- CsK2LiGe4 (space group #62), (001) surface plane: DFT-r2SCAN surface energy 0.24 J/m2
- CaIr5Si3 (space group Cmcm): DFT-r2SCAN volume 16.4 Å³/atom
- Ni2SiTe4 (space group #12): r²SCAN+rVV10 net moment 0.00 μB/atom
- Hf3V2C2 (space group #139): DFT-r2SCAN density 10.54 g/cm³, cohesive energy 6.83 eV/atom, states at Fermi level 0.49 per eV per atom
- Cu2Ta3NbO11 (space group #15): DFT-r2SCAN energy of formation -2.56 eV/atom
- Bi2FeMoO7 (space group #76): r²SCAN+rVV10 density 7.87 g/cm³, energy above competing phases 73 meV/atom, cohesive energy 4.93 eV/atom
- Pd7In5 (space group #10): DFT-r2SCAN bulk modulus 137 GPa
- FeCrO3 (space group #161): r²SCAN+U density 5.22 g/cm³, energy above competing phases 8 meV/atom; vs lab value: FeCrO3 (R-3c): density = 5 g/cm³
- CdBr2Cl3 (space group P1), no spin: r²SCAN+rVV10 volume 27.9 Å³/atom
- BiOsO4 (space group #15): DFT-HSE06 computed least direct gap 1.82 eV
- SrV2O4 (space group #141): r²SCAN+U net moment 0.57 μB/atom
- Mn12As3PTe6 (space group Cm): r²SCAN+rVV10 volume 24.0 Å³/atom
- Ni9Rh4In3 (space group #215), (111) surface plane: DFT-r2SCAN surface energy 1.78 J/m2
- Ti5NiN (space group #123): DFT-r2SCAN energy of formation -0.69 eV/atom
- B2O3 (space group P32): DFT-r2SCAN electronic permittivity by r2SCAN 2.92
- Ti2AuGa (space group #59): DFT-r2SCAN density 9.20 g/cm³, energy above competing phases -10 meV/atom, cohesive energy 4.42 eV/atom, states at Fermi level 0.47 per eV per atom